Formula  Space group  System  Method  Work function φ [eV]
Al₃Cu₄W  P4/mmm, #123  (110) surface, 5.8 Å film  HSE06  4.46